DFT results

| formula | symmetry | system | method | result |
|---|---|---|---|---|
| Mg2GaSi | Amm2 | uniaxial strain ε = -0.75% along [100] | DFT-r2SCAN | lowest optical phonon at the zone centre (negative if imaginary) 132.9 cm⁻¹ |
| PtAl4 | R-3m | in the unit cell of NiAl4 | EAM (force field) | lowest optical phonon at the zone centre (negative if imaginary) 66.11 cm⁻¹ |
| In2GaAs3 | P3m1 | in the unit cell of In2GaP3 | MACE-MPA-0 (machine-learned potential) | lowest optical phonon at the zone centre (negative if imaginary) 24.25 cm⁻¹ |
| CsRbHCl | R3m | - | DFT-r2SCAN | lowest optical phonon at the zone centre (negative if imaginary) 50.70 cm⁻¹ |
| SrCd2TeO6 | R-3 | - | r2SCAN+D4 | lowest optical phonon at the zone centre (negative if imaginary) 80.68 cm⁻¹; mean electronic relative permittivity 3.908; long-wavelength refractive index (mean over directions) 1.977; birefringence (extraordinary less ordinary index) -0.028 |
| CdMgSTe | Pmm2 | - | DFT-r2SCAN | lowest optical phonon at the zone centre (negative if imaginary) 54.72 cm⁻¹; mean electronic relative permittivity 5.418; long-wavelength refractive index (mean over directions) 2.328 |
| MgSc2HfN4 | P2/m | [100] axis strained by +3%, remaining dimensions unchanged | DFT-PBEsol | lowest optical phonon at the zone centre (negative if imaginary) 110.0 cm⁻¹ |
| AgSbSe | Pnma | - | PET-OMAD-S (machine-learned potential) | lowest optical phonon at the zone centre (negative if imaginary) 12.87 cm⁻¹ |